Calculations on O<sub>8</sub>TiZr<sub>3</sub> (C222) (under biaxial strain of -2.25% in the (100) plane, other dimensions fixed) with PBE+U (remark: doubtful: it includes the strain energy of another functional's geometry) yield an E(ε) − E(0) of 41.33 meV/atom.

Calculations on Ga<sub>2</sub>Li<sub>2</sub>Sr (I4/mmm) with SCAN (remark: doubtful: it includes the strain energy of another functional's geometry) yield a ΔH<sub>f</sub> of -0.3 eV atom⁻¹.